With r2SCAN meta-GGA, we obtain for Cr on the Ti site (CrTi) (site 2 of 2) in γ-trititanium pentoxide (1 in every 12 substituted) (remark: doubtful: the cells may be in different spin or electronic states, so their differences needn't come from the stated change) a N(E) within ~0.4 eV of E_F of 0.474 states/eV per atom.

With r2SCAN meta-GGA, we obtain for Sc2Fe2CSn2 (C2/m) a N(E) within ~0.2 eV of E_F of 0.390 states/eV per atom, a near-E_F spin polarization of -13.84 % and a largest local magnetic moment (spin contribution) of 2.644 μB.

With vdW-DF3-opt2, we obtain for MgZnTe2 (Pna21) a calculated bandgap of 1.72 eV.

With r2SCAN meta-GGA, we obtain for a (010)-oriented surface of hafnium tungsten carbide HfW₃C₄ (#12) (t_film = 7.8 Å) a surface energy per unit area of 2.96 J/m².

With r2SCAN meta-GGA, we obtain for the (110) surface of La5AgIn4 (P4/mmm) (10.4 Å film) a work function φ of 2.85 eV.

With BEEF-vdW, we obtain for a neutral Ca vacancy (VCa) in Ca-Au-Al compound CaAuAl (#62) (24-atom supercell) a N(E) within ~0.4 eV of E_F of 0.446 states/eV per atom.

Calculations on a (112̄0)-oriented surface of Mn-Cu-Ga compound MnCuGa (#187) (t_film = 10.2 Å) with HSEsol (remark: doubtful: it includes the strain energy of another functional's geometry) yield a surface energy per unit area of 1.38 J/m².

With DFT (PBEsol), we obtain for a neutral C vacancy (VC) (site 2 of 2) in titanium tantalum aluminum carbide Ti₆TaAlC₄ (#187) (48-atom supercell, referenced to the pure elements) an E_f of 2.08 eV.

Calculations on Zn substituting for Ge in Ca3Ru4Ge4 (I-43m) (1 in 12) with r2SCAN meta-GGA yield a substitution energy of 1.62 eV.

Calculations on the Ag-Cu-In compound Ag₂CuIn₄ (#12) with r2SCAN+rVV10+SOC yield a calculated bandgap of 0.00 eV.

Calculations on the cobalt cadmium nitride Co₃CdN (#221) with r2SCAN meta-GGA (remark: doubtful) yield a N(E) within ~0.4 eV of E_F of 0.583 states/eV per atom.

With SCAN+rVV10, we obtain for Ge on the Sn site (GeSn) (site 4 of 4) in Ag-Cu-Sn compound Ag₉Cu₃Sn₄ (#6) (1 in every 8 substituted) (remark: doubtful: it includes the strain energy of another functional's geometry) a substitution energy of 0.31 eV.

With vdW-DF3-opt1, we obtain for a slab cut parallel to the (101̄0) plane of Ti₃Ni₃GeSi₂ (around 10 Å in thickness, indices relative to the ordered structure's axes, outermost Si exchanged for Pb) a work function φ of 4.02 eV.

With HSE06 hybrid DFT, we obtain for a (101̄0)-oriented surface of zirconium nitride Zr₃N (#167) (t_film = 8.1 Å) a N(E) within ~0.2 eV of E_F of 0.547 states/eV per atom.

Calculations on Sn on the As site (SnAs) (5-fold site) in ordered BaAg₂Sb₀.₅As₁.₅ (#21) (1 in every 9 substituted) with HSE06 hybrid DFT yield a N(E) within ~0.4 eV of E_F of 0.285 states/eV per atom.

With r2SCAN meta-GGA, we obtain for Ir on the Nb site (IrNb) in niobium sulfide Nb₃S₄ (#176) (1 in every 12 substituted) a lattice parameter a of 9.685 Å, a unit-cell edge length c of 3.387 Å, an average distance from the impurity site to the 8 nearest atoms of 2.629 Å and an atomic volume change ΔΩ/Ω_0 of 0.715 %.

Calculations on Ba₄S₃O (#215) with r2SCAN meta-GGA yield a formation enthalpy of -2.25 eV per atom.

With r2SCAN meta-GGA, we obtain for the ordered In₀.₅Ga₁.₅NAs (010) surface (#8) (t_film = 5.4 Å) a calculated bandgap of 0.60 eV.

With DD-r2SCANH+SOC, we obtain for Y₃CuSnSeS₆ (#1) (middle one of the dopant pairs) a calculated largest energy gap near the Fermi level of 2.744 eV and a calculated E_LUMO − E_HOMO of 2.744 eV.

With r2SCAN meta-GGA, we obtain for neutral P on the Ga site (PGa) (site 1 of 3) in ordered Ga₀.₆Al₀.₄P₀.₈Sb₀.₂ (#44) (50-atom supercell, referenced to the pure elements) an E_f of 3.02 eV.

Calculations on Cu on the Pt site (CuPt) in Rh-Pt-Ni-Ga compound RhPtNiGa (#216) (1 in every 8 substituted) with r2SCAN meta-GGA yield a substitution energy of 0.42 eV.

Calculations on tetragonal silver indium sulfide with DFT-LDA yield a calculated largest energy gap near the Fermi level of 0.223 eV and a calculated E_LUMO − E_HOMO of 0.223 eV. Experimentally, it has a band gap of 1.9 eV (chalcopyrite, direct, at unspecified low temperature, electroreflectance).

Calculations on the Ta-Nb-W compound TaNb₂W₈ (#12) with DFT (PBEsol) yield a K_0 of 285 GPa.

Calculations on H on the O site (HO) (site 1 of 4) in strontium dialuminate (SrAl₄O₇) (#15) (1 in every 28 substituted) with r2SCAN meta-GGA yield a lattice parameter a of 13.05 Å, a lattice parameter b of 9.106 Å, a unit-cell edge length c of 5.546 Å, an average distance from the impurity site to the 2 nearest atoms of 1.765 Å and an atomic volume change ΔΩ/Ω_0 of 1.008 %.

Calculations on PtTeSe₄ (#2) with r2SCAN+D3(BJ) yield an arithmetic mean of the Voigt and Reuss shear moduli of 16.59 GPa, a Hill-averaged Young's modulus of 43.12 GPa and a polycrystalline Poisson's ratio ν (Hill average) of 0.299.

Calculations on In5AlP2As4 (P3m1) with HSE12s yield a calculated largest energy gap near the Fermi level of 0.903 eV and a calculated E_LUMO − E_HOMO of 0.903 eV.

Calculations on the (0001) surface of Ti4Nb3Pt2 (P-3m1) (8.4 Å film) with DFT (PBEsol) yield a N(E) within ~0.2 eV of E_F of 1.898 states/eV per atom.

With PBEsol+D3(BJ), we obtain for the aluminum gallium carbide Al₃GaC₃ (#6) (remark: doubtful) an effective mass of electrons of 0.32 m0.

Calculations on a (112̄0)-oriented surface of Co-Cu compound CoCu₃ (#187) (t_film = 7.5 Å) with EAM (force field) yield a surface energy per unit area of 1.84 J/m².

With DFT-LDA, we obtain for neutral F at an interstitial site (Fᵢ) in In₂AlN₂As (#44) (30-atom supercell, referenced to the pure elements) (remark: doubtful: it includes the strain energy of another functional's geometry) an E_f of -2.91 eV.

Calculations on a (100)-oriented surface of francium rubidium hydride FrRb₄H₅ (#71) (t_film = 8.5 Å) with HISS yield a calculated lowest direct bandgap of 3.524 eV.

Calculations on MgAgF4 (P21/c) with SevenNet-0 (machine-learned potential) (remark: doubtful: the cell is unstable against strain in DFT) yield an arithmetic mean of the Voigt and Reuss shear moduli of 18.68 GPa, a Hill-averaged Young's modulus of 51.31 GPa, a polycrystalline Poisson's ratio ν (Hill average) of 0.373, a v_L (polycrystal) of 4.601 km s⁻¹, an aggregate shear-wave velocity V_S of 2.069 km s⁻¹ and a Debye temperature from elastic constants of 293.9 K.